Calculated properties

[PBEsol] NiCuTe (space group #216): lowest optical phonon frequency at Γ (imaginary shown as negative) = 126.5 cm⁻¹
[PBEsol] ScGa4N5 (space group I4/m): VRH shear modulus G = 136.7 GPa, E_Hill = 339.7 GPa, C11 = 393.9 GPa, C12 = 139.8 GPa, C13 = 153.2 GPa
[r²SCAN] scheelite-type ScVO4 (space group I41/a), +2% biaxial strain in the (110) plane, other dimensions held: total (electronic + ionic) dielectric constant = 25.4
[PBEsol] Ni2In3 (space group #164) (remark: without LO-TO splitting): top zone-centre optical mode = 211 cm⁻¹
[HSE06] 1T-PdTe2, ε_[0001] = -0.75%, uniaxial (remark: without LO-TO splitting): top zone-centre optical mode = 187 cm⁻¹
[MACE-MPA-0 (machine-learned potential)] HfZnNiAl (space group P63mc): formation enthalpy = -0.45 eV/atom
[HSE06] BaSr2Ga (space group #123): electronic DOS in a window of about ±0.2 eV centered on the Fermi energy = 0.905 states/eV per atom, mean Fermi velocity ⟨v_F⟩ = 3.633 10⁵ m/s, VRH shear modulus G = 10.24 GPa, E_Hill = 25.07 GPa, C11 = 32.26 GPa, C12 = 5.51 GPa
[PET-OMat-S (machine-learned potential)] ordered CaCd0.5Zn0.5O2 (space group #121) (remark: doubtful: it relaxed to a cell whose proportions differ from the given one's by over 8%): compression modulus = 87 GPa
[PBEsol] ordered Mg0.4Cd0.2Zn0.4Se (space group #160), cell parameters taken from Mg2CdZn2S5 (remark: without LO-TO splitting): top zone-centre optical mode = 386 cm⁻¹
[MACE-MPA-0 (machine-learned potential)] CoPtB2 (space group #38), cell parameters taken from CoNiB2 (remark: without LO-TO splitting): top zone-centre optical mode = 814 cm⁻¹
[r²SCAN] Ti2TaBi (space group P4/mmm) (remark: without LO-TO splitting): top zone-centre optical mode = 243 cm⁻¹
[r2SCAN+SOC] LaPtSi (space group #109), -0.5% (001) biaxial strain: atomic volume = 22.0 Å^3/atom
[LDA] LiPdGa2 (space group #225): formation enthalpy = -0.56 eV/atom
[PBEsol] Ta3CuAl2 (space group #10): atomic volume = 15.7 Å^3/atom
[HSE06] Sr4SnTe5 (space group I4/mmm): atomic volume = 36.5 Å^3/atom
[PET-OMat-S (machine-learned potential)] NbIn3 (space group #69): maximum zone-centre vibrational frequency of the computational cell = 176.7 cm⁻¹
[r²SCAN] K2Ag2ThS4 (space group #12), ε_[100] = -1.6%, uniaxial: atomic volume = 25.1 Å^3/atom
[SevenNet-0 (machine-learned potential)] Sc9Hf2Zr (space group #71), ε_[010] = -2.25%, uniaxial (remark: without LO-TO splitting): top zone-centre optical mode = 159 cm⁻¹
[PBEsol] Lu2C (space group #164): calculated bandgap = 0.00 eV
[r²SCAN] VCo3Al2 (space group P4/mmm), +2.4% uniaxial strain along [001], other dimensions held: electronic DOS in a window of about ±0.2 eV centered on the Fermi energy = 0.556 states/eV per atom, spin polarisation near the Fermi level = 72.25 %, maximum local spin moment = 1.107 μ_B, E_strain = 5.355 meV per atom, σ_uniaxial (tensile > 0) = 6.158 GPa
[HISS] ordered InP0.4As0.2Sb0.4 (space group #160): atomic volume = 29.2 Å^3/atom
[PBEsol on HSE06 bands + SOC] beta-BeO, ε_[001] = -0.5%, uniaxial: isotropic average of the electron mobility at T = 300 K = 431.5 cm²/(V s), μ_e along the stress axis at 300 K = 480.9 cm²/(V s), average electron mobility perpendicular to the stress at 300 K = 406.8 cm²/(V s)
[LDA] Zr3Ti3Te4 (space group Amm2), +2% uniaxial strain along [100], other dimensions held: calculated bandgap = 0.00 eV
[LDA] ordered Sc0.6In0.4N (space group #139): compression modulus = 212 GPa